First-principles data

We ran r2SCAN+rVV10 on the reaction Si-H + CH3OH → Si-OCH3 + H2 of one molecule with one Si-H bond in hydrogenated amorphous silicon carbide (SiC:H) with 42% H (modelled as Si40C44H60) (at one 1.49 Å bond picked for a low transition state, with the attacked Si bonded to 1 H and 3 C, and the leaving H to 1 Si, before the molecule comes) (remark: the glass is a bond-switching model) and found that its Bader charge of the attacked Si is 2.72 e and its Bader charge of the leaving H is -0.67 e.
We ran r2SCAN+rVV10 on the reaction Si-CH3 + CH3OH → Si-OCH3 + CH4 of one molecule with one Si-CH3 bond in amorphous organosilicate dielectric (SiCOH) containing one -CH3 group per silicon atom (simulated as Si₂₂C₂₂O₃₃H₆₆) (1.85 Å Si–C bond, the one site taken for a low TS, attacked Si neighbours 2 O and 2 C, leaving C neighbours 3 H and 1 Si, 111°, 111° and 112° to the bond, molecule absent) (remark: the glass is a bond-switching model) and found that its Bader charge of the attacked Si is 3.04 e and its Bader charge of the leaving C is -0.73 e.
When the reaction Si-C + HBr → Si-Br + H-C of one molecule with one Si-C bond in organosilicate glass (SiCOH) with CH2 as a quarter of its bridges (modelled as Si32C16O48H32) (at one 1.87 Å bond picked for a low transition state, with the attacked Si bonded to 2 O and 2 C, and the leaving C to 2 H and 2 Si at angles of 109°, 110° and 111° to the bond, with the molecule beside it, before it reacts) is calculated with r2SCAN+rVV10 (remark: the glass is a bond-switching model), the Bader charge of the attacked Si is 3.03 e, the Bader charge of the leaving C is -1.45 e, the Bader charge of the molecule's Br is -0.23 e and the Bader charge of the transferred H is 0.22 e.
We ran r2SCAN+rVV10 on the reaction Si-O + H2S → Si-SH + H-O of one molecule with one Si-O bond in SiO₂ (amorphous, Si:OH = 6:1, model formula Si₃₆O₇₅H₆) (in the product structure for one 1.61 Å bond of the attacked SiO4 unit, selected for low transition-state energy, the leaving O bridging 2 Si at an angle of 140°) (remark: the glass is a bond-switching model) and found that its Bader charge of the attacked Si is 3.12 e, its Bader charge of the leaving O is -1.46 e, its Bader charge of the molecule's S is -0.68 e and its Bader charge of the transferred H is 0.64 e.
When the reaction Si-N + H2 → Si-H + H-N of one molecule with one Si-N bond in amorphous Hf2Si2O5N2 (at one 1.78 Å bond picked for a low product, with the attacked Si bonded to 3 O and 1 N, and the leaving N to 3 Si at angles of 116° and 120° to the bond, before the molecule comes) is calculated with r2SCAN+rVV10 (remark: a learned potential made the glass), the Bader charge of the attacked Si is 3.21 e and the Bader charge of the leaving N is -2.30 e.
We ran r2SCAN+rVV10 on the reaction Si-O + NH3 → Si-NH2 + H-O of one molecule with one Si-O bond in non-crystalline CaMgSi₂O₆ (at one 1.62 Å bond picked for a low transition state, with the attacked Si bonded to 4 O, and the leaving O to 1 Si, 2 Mg and 1 Ca at angles of 77°, 96° and 147° to the bond, in the product) (remark: a learned potential made the glass; other bonds change too; the attacked bond doesn't fully break) and found that its Bader charge of the attacked Si is 3.19 e, its Bader charge of the leaving O is -1.47 e, its Bader charge of the molecule's N is -1.58 e and its Bader charge of the transferred H is 0.62 e.
We ran r2SCAN+rVV10 on the reaction Si-O + HCl → Si-Cl + H-O of one molecule with one Si-O bond in borosilicate glass with an atomic ratio B:Si = 4:15 (modeled as Si₃₀B₈O₇₂) (at one 1.62 Å bond picked for a low transition state, with the attacked Si bonded to 4 O, and the leaving O to 1 B and 1 Si at an angle of 136° to the bond, in the product) (remark: the glass is a bond-switching model) and found that its Bader charge of the attacked Si is 3.18 e, its Bader charge of the leaving O is -1.45 e, its Bader charge of the molecule's Cl is -0.74 e and its Bader charge of the transferred H is 0.64 e.
When the reaction Si-O + H2S → Si-SH + H-O of one molecule with one Si-O bond in porous methylated silica glass (SiCOH) containing two CH3 groups per three Si (modeled by Si₂₇C₁₈O₄₅H₅₄) (for a single Si–O bond of 1.63 Å chosen as representative, the attacked Si having 3 O and 1 C nearest neighbours and the leaving O having 2 Si subtending 143°, molecule adjacent prior to reaction) is calculated with r2SCAN+rVV10 (remark: the glass is a bond-switching model), the Bader charge of the attacked Si is 3.15 e, the Bader charge of the leaving O is -1.65 e, the Bader charge of the molecule's S is 0.01 e and the Bader charge of the transferred H is 0.02 e.
When the reaction Si-Si + HCl → Si-Cl + H-Si of one molecule with one Si-Si bond in silicon-rich hydrogenated amorphous silicon nitride (SiN:H) with 13% H (modelled as Si52N56H16) (at one 2.43 Å bond picked for a low transition state, with the attacked Si bonded to 1 H, 2 N and 1 Si, and the leaving Si to 3 N and 1 Si at angles of 91°, 98° and 145° to the bond, with the molecule beside it, before it reacts) is calculated with r2SCAN+rVV10 (remark: the glass is a bond-switching model), the Bader charge of the attacked Si is 2.28 e, the Bader charge of the leaving Si is 2.20 e, the Bader charge of the molecule's Cl is -0.42 e and the Bader charge of the transferred H is 0.36 e.
We ran r2SCAN+rVV10 on the reaction Si-N + HCl → Si-Cl + H-N of one molecule with one Si-N bond in amorphous Si4O5N2 (at one 1.84 Å bond picked for a low product, with the attacked Si bonded to 3 O and 1 N, and the leaving N to 3 Si at angles of 110° and 142° to the bond, before the molecule comes) (remark: a learned potential made the glass) and found that its Bader charge of the attacked Si is 3.19 e and its Bader charge of the leaving N is -2.26 e.
When the reaction Si-N + H2S → Si-SH + H-N of one molecule with one Si-N bond in non-crystalline Si₂N₂O (activated complex, typical bond of 1.73 Å, Si bonded to 1 O and 3 N, leaving N to 3 Si at 108° and 111° to it) is calculated with r2SCAN+rVV10 (remark: a learned potential made the glass; the attacked bond doesn't fully break), the Bader charge of the attacked Si is 3.12 e, the Bader charge of the leaving N is -2.14 e, the Bader charge of the molecule's S is -0.41 e and the Bader charge of the transferred H is 0.35 e.
When the reaction Si-O + HCl → Si-Cl + H-O of one molecule with one Si-O bond in amorphous SiOₓ with x = 1.75 (modelled as Si40O70) (at one 1.62 Å bond picked as typical, with the attacked Si bonded to 4 O, and the leaving O to 2 Si at an angle of 127° to the bond, at the transition state) is calculated with r2SCAN+rVV10 (remark: the glass is a bond-switching model), the Bader charge of the attacked Si is 3.19 e, the Bader charge of the leaving O is -1.54 e, the Bader charge of the molecule's Cl is -0.70 e and the Bader charge of the transferred H is 0.64 e.